Computed values

compound  system  method  remark  result
α-cristobalite SiO2(101) with 4.9 single silanols per nm²  C atom (in C3H9AlNO; bonded to H, O and 2 C) of the adsorbed product of the step O-AlMe(OiPr)* + NH3 → O-Al(NH2)(OiPr)* + CH4 (earlier: AlMe2(OiPr) monomer binds at O-H and loses Me as CH4), coverage 0.61 per nm²  r2SCAN+rVV10  the product may have lower forms  r(C-H) 1.10 angstrom; r(C-O) 1.42 angstrom; bond length d(C-C) 1.52 angstrom; height along the surface normal, measured from the adsorbate-free slab's topmost heavy atom 2.3 angstrom
clean CoSi₂(111) surface with Si–Co–Si trilayer termination  C atom (in C2H5Al; bonded to 2 H, C and Al) of reacted AlEt3 (split into C2H5Al (on Co and Si) and 2 × C2H5 (on Si)), θ = 0.91 nm⁻²  r2SCAN+rVV10  other products may be lower  r(C-H) 1.10 angstrom; bond length d(C-C) 1.53 angstrom; r(C-Al) 1.97 angstrom; height along the surface normal, measured from the adsorbate-free slab's topmost heavy atom 3.1 angstrom
pristine α-Al₂O₃(0001)  C atom (bonded to 3 H and Si; one of 3 alike) of intact adsorbed SiMe3Cl, θ = 0.73 nm⁻²  r2SCAN+rVV10  at best metastable, as a reacted form is lower  r(C-H) 1.09 angstrom; r(C-Si) 1.85 angstrom; height along the surface normal, measured from the adsorbate-free slab's topmost heavy atom 3.0 angstrom
distorted, bare (100) slab of cubic TaN  C atom (bonded to 2 H, C and S) of intact adsorbed EtSH, θ = 0.65 nm⁻²  r2SCAN+rVV10  the thin slab distorts; the surface is metastable, as it has a lower form  r(C-H) 1.09 angstrom; bond length d(C-C) 1.51 angstrom; r(C-S) 1.83 angstrom; height along the surface normal, measured from the adsorbate-free slab's topmost heavy atom 2.7 angstrom
HfO₂(1̄11) (monoclinic, hydroxylated, 2.3 terminal OH nm⁻² + 2.3 bridging OH nm⁻²)  C atom (in C4H11HfN2; bonded to 2 H, N and Hf) of the adsorbed product of the step O-Hf(NMe2)3* → O-Hf(NMe2)(NMeCH2)* + HNMe2 (earlier: Hf(NMe2)4 binds at O-H and loses NMe2 as HNMe2), θ = 0.76 nm⁻²  r2SCAN+rVV10  the product may have lower forms  r(C-H) 1.09 angstrom; r(C-N) 1.48 angstrom; r(C-Hf) 2.22 angstrom; height along the surface normal, measured from the adsorbate-free slab's topmost heavy atom 1.6 angstrom
F-covered Si(100)-p(2×1) with all dimers doubly occupied (one F per dimer Si)  C atom (in C2H6In; bonded to 3 H and In; one of 2 alike) of reacted InMe3 (split into C2H6FIn (with F from the slab, with no bond to the surface) and CH3 (on Si)), θ = 0.85 nm⁻²  r2SCAN+rVV10  other products may be lower  r(C-H) 1.09 angstrom; r(C-In) 2.12 angstrom; height along the surface normal, measured from the adsorbate-free slab's topmost heavy atom 1.3 angstrom
bare RuAl(110)  C atom (bonded to H, C and S, and to Ru of the surface; one of 2 alike) of intact adsorbed thiophene, coverage 1.00 per nm²  r2SCAN+rVV10  at best metastable, as a reacted form is lower  r(C-H) 1.10 angstrom; bond length d(C-C) 1.52 angstrom; r(C-S) 1.87 angstrom; distance from adsorbate C to the bonded surface Ru atom 2.15 angstrom; height along the surface normal, measured from the adsorbate-free slab's topmost heavy atom 1.8 angstrom
half-monolayer (2×1) phase of O in triply coordinated sites on Mo(110)  C atom (bonded to H and 2 C, and to 2 Mo of the surface) of intact adsorbed (benzene)(1,3-cyclohexadiene)ruthenium, θ = 0.89 nm⁻²  r2SCAN+rVV10  partly dissociated, with a bond stretched by over 18%; at best metastable, as a reacted form is lower  r(C-H) 1.10 angstrom; minimum C–C bond length 1.45 angstrom; max. C-C bond distance 1.46 angstrom; length of the shortest bond from carbon to surface molybdenum 2.31 angstrom; largest C(adsorbate)–Mo(surface) bond distance 2.57 angstrom; height along the surface normal, measured from the adsorbate-free slab's topmost heavy atom 1.0 angstrom
bare (0001) face of beta-Si₃N₄  C atom (bonded to 3 H and Si; one of 3 alike) of intact adsorbed SiMe3Cl, θ = 0.67 nm⁻²  r2SCAN+rVV10  the surface is metastable, as it has a lower form; at best metastable, as a reacted form is lower  r(C-H) 1.09 angstrom; r(C-Si) 1.86 angstrom; height along the surface normal, measured from the adsorbate-free slab's topmost heavy atom 4.4 angstrom
TiN(111) with a complete O monolayer at the would-be N positions and 1/3 ML of H bound to O  C atom (in C7H18NSi, which has no bond to the surface; bonded to 3 H and Si; C-Si 1.85 Å; one of 2 alike) of reacted trimethyl(pyrrolidino)silane (turned into C7H18NSi (with H from the slab, with no bond to the surface)), θ = 1.08 nm⁻²  r2SCAN+rVV10  an idealized termination; other products may be lower  r(C-H) 1.09 angstrom; height along the surface normal, measured from the adsorbate-free slab's topmost heavy atom 2.8 angstrom
clean Ru(0001)  C atom (in C2H6FSi; bonded to 3 H and Si; one of 2 alike) of reacted SiMe3F (split into C2H6FSi (on Ru) and CH3 (on Ru)), θ = 0.99 nm⁻²  r2SCAN+rVV10  other products may be lower  r(C-H) 1.09 angstrom; r(C-Si) 1.88 angstrom; height along the surface normal, measured from the adsorbate-free slab's topmost heavy atom 3.4 angstrom
gaseous bis(cyclopentadienyl)dimethyltitanium (TiCp2Me2)  C atom (bonded to H, 2 C and Ti; one of 10 alike), isolated-molecule calculation  r2SCAN+rVV10  -  r(C-H) 1.08 angstrom; minimum C–C bond length 1.41 angstrom; max. C-C bond distance 1.42 angstrom; r(C-Ti) 2.38 angstrom